When Sc on Hf's site in Hf2ON2 (space group Iba2) is calculated with the study of a defect (r²SCAN, against HSE06's band edges, with one trapped carrier's self-interaction removed), the peak position of the acceptor luminescence band is 2.55 eV and the classical capture barrier height in the configuration coordinate diagram is 3.59 eV.